Simulation summary

According to PBEsol, the Pb₅S₄Se (100) surface (#87) (9.4 Å thick film) has an IP of 4.53 eV.